Calculated properties

Task: estimate the HSE06 result for Sr2RhMnN [P4/mmm].
Answer: density of states within about 0.2 eV of the Fermi energy 0.327 states/eV per atom, degree of spin polarisation around E_F -12.89 % and maximum local spin moment 4.468 μ_B

Task: estimate the vdW-DF result for cubic Laves phase Al2La.
Answer: density of states within about 0.2 eV of the Fermi energy 0.661 states/eV per atom, Hill shear modulus 40.99 GPa, aggregate Young's modulus Y (VRH) 99.28 GPa, elastic constant C11 119.2 GPa, elastic constant C12 26.30 GPa and elastic constant C44 37.71 GPa
In experiments on it, the C11 is 144 GPa.

Task: estimate the LDA result for tetragonal RuNb5 [P4/mmm].
Answer: density of states within about 0.2 eV of the Fermi energy 0.757 states/eV per atom

Q: What does LDA give for hexagonal MnTaGe [P-62m]?
A: The density of states within about 0.2 eV of the Fermi energy is 0.713 states/eV per atom, the degree of spin polarisation around E_F is 15.04 % and the maximum local spin moment is 0.591 μ_B.

Q: What does rMS-RPBEl give for orthorhombic PbSiGe2 [Pmm2] ((001) in-plane biaxial strain of -1.5%)?
A: The density of states within about 0.2 eV of the Fermi energy is 0.092 states/eV per atom.

Task: estimate the PBEsol result for orthorhombic V3B4 [Immm] (uniaxially strained by +3% along [001], zero transverse strain).
Answer: density of states within about 0.2 eV of the Fermi energy 0.423 states/eV per atom, strain-induced change in total energy 14.85 meV/atom and uniaxial stress σ (positive in tension) 18.25 GPa

Task: estimate the BEEF-vdW result for rhombohedral CrZr4N5 [R-3m].
Answer: density of states within about 0.2 eV of the Fermi energy 0.324 states/eV per atom, degree of spin polarisation around E_F -17.64 % and maximum local spin moment 2.194 μ_B

Task: estimate the PBEsol result for hexagonal V2MgB6 [P6/mmm].
Answer: density of states within about 0.2 eV of the Fermi energy 0.257 states/eV per atom, Hill shear modulus 233.9 GPa, aggregate Young's modulus Y (VRH) 532.4 GPa, elastic constant C11 634.3 GPa, elastic constant C12 81.21 GPa and elastic constant C13 94.78 GPa

Task: estimate the r²SCAN result for BaNiBiO6 [P312] (on the lattice of BaPtBiO6).
Answer: density of states within about 0.2 eV of the Fermi energy 0.860 states/eV per atom, degree of spin polarisation around E_F -98.42 % and maximum local spin moment 0.133 μ_B

Q: What does PBEsol give for trigonal Mo3NbCN3 [P3m1]?
A: The density of states within about 0.2 eV of the Fermi energy is 0.333 states/eV per atom.

Task: estimate the LDA result for MgAu2Al [Fm-3m].
Answer: density of states within about 0.2 eV of the Fermi energy 0.264 states/eV per atom and Fermi-surface average of v_F 13.27 10⁵ m/s

Q: What does HSE06 give for Cu2CoSn [R3m] (at 2.5 GPa)?
A: The density of states within about 0.2 eV of the Fermi energy is 0.202 states/eV per atom, the degree of spin polarisation around E_F is -13.40 % and the maximum local spin moment is 1.923 μ_B.

Task: estimate the r2SCAN+rVV10 result for tetragonal In2ZnCuY [I4mm].
Answer: density of states within about 0.2 eV of the Fermi energy 0.385 states/eV per atom

Q: What does r²SCAN give for orthorhombic VTiGe2 [Pmm2] ((100) in-plane biaxial strain of +3%)?
A: The density of states within about 0.2 eV of the Fermi energy is 0.623 states/eV per atom, the Fermi-surface average of v_F is 4.265 10⁵ m/s, the strain-induced change in total energy is 18.67 meV/atom and the half-trace of the in-plane stress tensor (compression negative) is 7.261 GPa.

Q: What does rMS-RPBEl give for MnRu3Ga4 [P4/mmm]?
A: The density of states within about 0.2 eV of the Fermi energy is 0.672 states/eV per atom, the degree of spin polarisation around E_F is -3.26 % and the maximum local spin moment is 2.854 μ_B.

Task: estimate the HSE06 result for hexagonal Hf2MgB6 [P6/mmm] (in the unit cell of MgNb2B6).
Answer: density of states within about 0.2 eV of the Fermi energy 0.124 states/eV per atom

Task: estimate the BEEF-vdW result for trigonal Mn2YbLiP2 [P-3m1] (remark: not the ground state; doubtful: differences from other cells or methods may come from unequal k-meshes, smearings or other settings).
Answer: density of states within about 0.2 eV of the Fermi energy 0.757 states/eV per atom

Q: What does optB88-vdW give for rhombohedral Pb2Au2Mg2Sr [R-3m] (in the unit cell of SrMg2Au2Sn2)?
A: The density of states within about 0.2 eV of the Fermi energy is 0.308 states/eV per atom.

Task: estimate the r²SCAN result for tetragonal FeNb8 [I4/mmm].
Answer: density of states within about 0.2 eV of the Fermi energy 0.945 states/eV per atom, Hill shear modulus 47.62 GPa, aggregate Young's modulus Y (VRH) 131.6 GPa, elastic constant C11 283.1 GPa, elastic constant C12 133.4 GPa and elastic constant C13 137.3 GPa

Q: What does TM give for trigonal MnFe2 [P-3m1]?
A: The density of states within about 0.2 eV of the Fermi energy is 0.972 states/eV per atom, the Fermi-surface average of v_F is 3.375 10⁵ m/s, the degree of spin polarisation around E_F is 48.22 % and the maximum local spin moment is 2.037 μ_B.

Task: estimate the LDA result for SrNiCuAu [Pm] (+1% biaxial strain in the (100) plane).
Answer: density of states within about 0.2 eV of the Fermi energy 0.481 states/eV per atom, strain-induced change in total energy 1.577 meV/atom and half-trace of the in-plane stress tensor (compression negative) 1.215 GPa

Task: estimate the r²SCAN result for UV2 [Fd-3m].
Answer: density of states within about 0.2 eV of the Fermi energy 1.816 states/eV per atom, Hill shear modulus 52.91 GPa, aggregate Young's modulus Y (VRH) 142.4 GPa, Poisson's ratio from the Hill-averaged bulk and shear moduli 0.345, aggregate compressional wave velocity V_P 4.360 km s⁻¹ and polycrystalline shear wave velocity 2.120 km s⁻¹

Task: estimate the LDA result for trigonal Pt2TiSSe5 [P3m1] ((0001) in-plane biaxial strain of +2%).
Answer: density of states within about 0.2 eV of the Fermi energy 0.263 states/eV per atom

Q: What does PBEsol give for hexagonal Al2Ni4TiSc [P-6m2]?
A: The density of states within about 0.2 eV of the Fermi energy is 0.824 states/eV per atom, the Hill shear modulus is 52.79 GPa, the aggregate Young's modulus Y (VRH) is 141.5 GPa, the elastic constant C11 is 240.6 GPa, the elastic constant C12 is 112.0 GPa and the elastic constant C13 is 102.0 GPa.

Task: estimate the r²SCAN result for tetragonal Al2AgS4 [P-42m] ((001) in-plane biaxial strain of +1.5%).
Answer: density of states within about 0.2 eV of the Fermi energy 0.671 states/eV per atom, strain-induced change in total energy 2.859 meV/atom and half-trace of the in-plane stress tensor (compression negative) 1.253 GPa

Q: What does PBEsol give for hexagonal HfTi4SiN2 [P-6m2]?
A: The density of states within about 0.2 eV of the Fermi energy is 0.644 states/eV per atom.

Q: What does vdW-DF-C09 give for trigonal IrBaGeO6 [P312] ((0001) in-plane biaxial strain of +1%)?
A: The density of states within about 0.2 eV of the Fermi energy is 0.677 states/eV per atom, the degree of spin polarisation around E_F is 33.29 % and the maximum local spin moment is 0.745 μ_B.

Task: estimate the vdW-DF-cx result for monoclinic Sn2CuPd2Ni3 [Pm] (in the unit cell of Ni3Au2CuSn2).
Answer: density of states within about 0.2 eV of the Fermi energy 0.612 states/eV per atom

Q: What does PBEsol give for Ti2VMo2 [R-3m] (at 2 GPa)?
A: The density of states within about 0.2 eV of the Fermi energy is 1.253 states/eV per atom.

Task: estimate the LDA result for rhombohedral WC2 [R-3m].
Answer: density of states within about 0.2 eV of the Fermi energy 0.247 states/eV per atom and Fermi-surface average of v_F 9.857 10⁵ m/s

Q: What does r2SCAN+SOC give for A15 PtNb3 (biaxially strained by -3% in the (110) plane, cell otherwise fixed)?
A: The density of states within about 0.2 eV of the Fermi energy is 1.117 states/eV per atom, the strain-induced change in total energy is 50.87 meV/atom and the half-trace of the in-plane stress tensor (compression negative) is -17.06 GPa.

Q: What does PBEsol give for WC-type NbN [P-6m2] (+4.5% shear strain between [11-20] and [1-100])?
A: The density of states within about 0.2 eV of the Fermi energy is 0.107 states/eV per atom, the strain-induced change in total energy is 13.05 meV/atom and the shear stress is 8.816 GPa.